DFT results

Si(100)(2×1) with two F atoms per dimer (one on each Si), etch step (*Si)2SnF2 + HF(g) → (*Si)SnF3 + *SiH (HF breaking the Sn-Si back bond; once the site has reacted with 1 F2; Sn in place of the reacting Si atom), 1.18 nm² supercell
functional: transition-state theory on HSE06-D3(BJ)//r²SCAN+rVV10 with a CCSD(T) cluster correction
remark: r2SCAN+rVV10 missed its lab check on barriers
log₁₀[r(1 Torr, 25 °C)/s⁻¹] for reaction from the gas phase (r per free site): -21.8
log₁₀[r(1 Torr, 250 °C)/s⁻¹] for reaction from the gas phase (r per free site): -11.2
log₁₀[r(1 Torr, 600 °C)/s⁻¹] for reaction from the gas phase (r per free site): -5.4
decadic logarithm of the barrier-crossing rate constant in s⁻¹ from the adsorbed state at 25 °C: -17.1
decadic logarithm of the barrier-crossing rate constant in s⁻¹ from the adsorbed state at 250 °C: -4.5
decadic logarithm of the barrier-crossing rate constant in s⁻¹ from the adsorbed state at 600 °C: 2.3